Within r2SCAN+rVV10, a Mo atom (in ClMoO2; bonded to 2 O and Cl, and to O of the surface) of reacted MoO2Cl2 (split into ClMoO2 (on Hf and O) and Cl (on Hf)) on am-HfO2 with a surface F concentration of 6.7 at./nm² (coverage 0.84 per nm²) (remark: one small patch, and a learned potential made the glass; the surface is metastable, as it has a lower form; other products may be lower) is found to have a shortest Mo–O bond length of 1.73 Å, a distance from Mo to its farthest bonded O neighbor of 1.74 Å, a Mo–Cl bond length of 2.24 Å, an adsorbate–surface Mo–O bond length of 1.74 Å and a vertical distance above the highest heavy atom of the adsorbate-free surface of -1.0 Å.